| Formula | Space group | Case | Theory | Remark | Volume [Å³/atom] |
|---|---|---|---|---|---|
| Ge3Si2C | P3m1, #156 | (10-10)-plane biaxial strain: -0.5% | hybrid DFT (HSE06) | - | 18 |
| CuAu-I Ga0.5Al0.5As | - | at p = 4 GPa | hybrid DFT (HSE06) | - | 22 |
| Cu2Ag3 | C2/m, #12 | - | MACE-MPA-0 (machine-learned potential) | - | 16 |
| ZrSnO4 | Cmmm, #65 | at p = 2 GPa | optB88-vdW | - | 13 |
| NbZn | P4/mmm | - | DFT (r2SCAN) | - | 16 |
| ordered PbS0.25Se0.5Te0.25 | R3m, #160 | at p = 6 GPa | SevenNet-0 (machine-learned potential) | - | 27 |
| Nb2Ni4Al3Ge3 | I4/mmm, #139 | at p = 5 GPa | DFT (PBEsol) | - | 13 |
| Rb2V2Br5Cl | Amm2 | - | PET-OMat-S (machine-learned potential) | not the ground state | 32 |